First-principles data

At the r²SCAN level, a pair made of N in an interstitial position and N in an interstitial position in monoclinic HfO$_2$ (charge 0, atom: N with 1 N at 1.14 Å and 5 Hf at 2.33 to 2.91 Å, part of the defect) shows a N Bader charge q (ground state) of -0.23 e.
At the HSE06 level, an O vacancy with added 2 H near the interface of amorphous SiO2 on amorphous InGaZnO4 (model 2) (0.5 Å into the amorphous InGaZnO4 from interface 1) (remark: one site in one model) shows a net spin polarization N↑ − N↓ in charge state 0 of 0.00 Bohr magnetons.
At the scalar-relativistic PBE0 level, a single gas-phase pair of neutral Si and Ru atoms (ΔE = E$_{pair}$ − ΣE_atom, lowest electronic state identified) (remark: not checked against measurements) shows an interatomic potential at 1.1 Å of 59.00 eV, an interatomic potential at 1.2 Å of 35.34 eV, an interatomic potential at 1.3 Å of 20.72 eV, an interatomic potential at 1.4 Å of 11.54 eV, an interatomic potential at 1.5 Å of 5.547 eV and an interatomic potential at 1.6 Å of 1.563 eV.
At the r²SCAN level, a suspended (11$\bar{2}$0)-oriented film, 0.65 nm in thickness, of Pd$_2$Si (No. 189) (10 atomic layers, unlike faces with the top one Pd-terminated and cut 0.44 Å above the next Pd layer, 300 K, current along [0001], by projection on atomic spheres) shows a ballistic conductance projected onto layer 1 from the top (Pd), normalised to the total of 7.2 %, a ballistic conductance projected onto layer 2 from the top (Pd), normalised to the total of 17.6 %, a ballistic conductance projected onto layer 3 from the top (Pd), normalised to the total of 7.8 %, a ballistic conductance projected onto layer 4 from the top (Si), normalised to the total of 7.8 %, a ballistic conductance projected onto layer 5 from the top (Pd), normalised to the total of 12.5 % and a ballistic conductance projected onto layer 6 from the top (Pd), normalised to the total of 5.4 %.
According to r²SCAN-D4//ωB97X-D3(BJ), the gas-phase dissociative ionization e⁻ + ZnMe2(thf) → ZnMe2⁺ + THF + 2 e⁻ (thf: tetrahydrofuran) (remark: not checked against measurements) has a thermochemical reaction threshold ΔE(0 K) of 9.02 eV.
According to r²SCAN, Al on Hf's site next to interstitial H in HfZrO4 (Pc) (polar orthorhombic phase, Hf and Zr in alternate (001) planes, charge 0) (remark: such values missed their lab check) has an initial-state O 1s core-level binding energy shift relative to the pristine crystal for an atom 2.9 Å from the defect center of -0.07 eV, an initial-state O 1s BE shift vs. the perfect crystal (avg. of 2 atoms, 3.0 Å from defect center) of 0.06 eV, an initial-state O 1s core-level binding energy shift relative to the pristine crystal for an atom 3.6 Å from the defect center of 0.01 eV and an initial-state O 1s core-level binding energy shift relative to the pristine crystal for an atom 3.8 Å from the defect center of 0.20 eV.
According to HSE06 on r²SCAN geometries, a Zn atom (bonded to 4 O; 3.75 Å from the defect) at an O vacancy (charge +2; the missing O was bonded to 1 Ga and 3 Zn; nearest metals Zn at 2.1 Å, Ga at 2.3 Å, Zn at 2.5 Å, Zn at 2.6 Å and Zn at 3.1 Å) in a-InGaZnO (In:Ga:Zn = 1:3:6) (remark: such values missed their lab check; a learned potential made the glass; includes a lasting rearrangement of the glass) has a ⁶⁷Zn quadrupolar coupling constant C_Q of 33.2 MHz.
At the PBEsol on HSE06 geometries level, interstitial Al in diamond cubic Si (Fd-3m) (charge +2, spin 1/2, about Td symmetry, nucleus: Si with 4 Si at 2.35 to 2.36 Å, 9.73 Å from the atom with the most spin, mean of 12 alike) (remark: another electronic state than HSE06's; not a gapped ground state in this method; the isotropic part lacks core polarization) shows a ²⁹Si isotropic hyperfine coupling constant of 0.07 MHz and a silicon-29 dipolar hyperfine coupling constant (A∥ − A$_{iso}$)/2 of -0.03 MHz.
According to HSE06 on r²SCAN geometries, the I1 stacking fault on (0001) in ZnO (P63mc) (under 3% tensile strain along the plane's normal, counting the work against that constant stress, repeated every 51 Å) (remark: not checked against measurements) has a computed bandgap narrowing of 0.016 eV, a ΔE$_v$ relative to the perfect crystal of 0.008 eV, a ΔE$_c$ relative to the perfect crystal (positive = higher in energy) of -0.008 eV and a computed E$_g$ without the fault of 2.428 eV.
At the r²SCAN with half a core hole level, an O atom (neighbours In at 2.04 Å (which has 4 O), Zn at 2.08 Å (5 O), In at 2.10 Å (6 O)) in InGaZnO$_4$ (amorphous) (melt-quench model no. 5, without defects, 1 eV smearing, energy calibration from the experimental ZnO peak position) (remark: such values missed their lab check; a learned potential made the glass) shows a X-ray absorption onset E$_{onset}$ at the O K edge (0.25 Mb criterion) of 531.25 eV, a spectral centroid E$_c$ of the oxygen K-edge absorption in the range 528 to 548 eV of 538.42 eV, an O K-edge XAS peak position (1st of 4 peaks) of 533.3 eV, an O K-edge absorption peak energy (2nd of 4 peaks) of 538.3 eV, a photon energy at the 3rd of 4 O K-edge absorption maxima of 540.0 eV and an E$_{peak}$ (O K-edge XAS, peak 4 of 4) of 543.8 eV.
According to r²SCAN, a Zn atom (bonded to 5 O; 2.90 Å from the defect) at an O vacancy holding one H (charge +1; as H on metal; the missing O was bonded to 1 In and 3 Ga; nearest metals Ga at 1.6 Å, Ga at 2.3 Å, In at 2.4 Å, Ga at 2.5 Å and Ga at 3.1 Å) in amorphous In-Ga-Zn oxide (In:Ga:Zn = 1:3:2) (remark: such values missed their lab check; a learned potential made the glass) has a ⁶⁷Zn quadrupolar coupling constant C_Q of -18.2 MHz and an electric field gradient asymmetry parameter of 0.34.
At the r²SCAN+rVV10 level, GaEt3 adsorbed on bare C54-TiSi2(001) (coverage 0.64 × 10¹⁴ cm⁻², molecular state) (remark: the thin slab distorts; the surface is metastable, as it has a lower form; at best metastable, as a reacted form is lower in r2SCAN+rVV10) shows a length of the shortest adsorbate-to-surface Ga-Ti bond of 2.92 Å, a length of the shortest adsorbate-to-surface C-Ti bond of 2.48 Å, a length of the shortest adsorbate-to-surface Ga-Si bond of 2.50 Å, a length of the shortest adsorbate-to-surface H-Ti bond of 2.04 Å, a largest change in gallium-carbon bond length on adsorption of 0.123 Å and a largest change in carbon-hydrogen bond length on adsorption of 0.022 Å.
At the r²SCAN+rVV10//rev-vdW-DF2 level, adsorbed cyclo-C(CHCH)CHCHCHCH on the (110) surface of molybdenum (remark: the same calculation in rev-vdW-DF2 missed its lab check) shows a formation energy relative to CH$_4$(g) and H$_2$(g) of 5.52 eV.
According to LAK on r²SCAN geometries, a Zn atom (bonded to 4 O and 1 H; to 5 O without the defect; 1.85 Å from the defect) at interstitial H (charge -1; as H on metal; nearest metals Ga at 1.8 Å, Zn at 1.9 Å, In at 2.0 Å, Ga at 3.3 Å and Zn at 3.7 Å) in a-InGaZnO (In:Ga:Zn = 2:2:1) (remark: such values missed their lab check; a learned potential made the glass; usually not the lowest form at this charge) has a ⁶⁷Zn quadrupolar coupling constant C_Q of 22.5 MHz.
At the r²SCAN+rVV10 level, perovskite CaTiO3 with 1 Mg for Ti and 2 Ta for Ti in 8 formula units (lowest arrangement found, stress-free, space group P1) (remark: not checked against measurements) shows a mean bond distance around Ta of 1.975 Å, a shortest Ta bond length of 1.932 Å, an effective number of nearest neighbors around Ta of 5.9, a maximum tantalum offset with respect to its site in the ideal structure of 0.01 Å and a maximum oxygen offset with respect to its site in the ideal structure of 0.53 Å.
At the r²SCAN level, Si at the Cu/TaN coincidence phase boundary, (111) plane of Cu against the N-terminated (0001) plane of WC-type TaN (most energetically favourable site, 1 impurity atom per 0.66 nm², cell matching 4:3, misorientation 30°, strain on TaN -0.6%/-0.6%) (remark: an idealized interface, with no sites tried inside the TaN) shows a nearest N neighbour distance from the Si solute of 1.75 Å, a Bader charge on the Si solute atom of 0.92 e and a Voronoi volume of the Si solute of 10.1 Å³.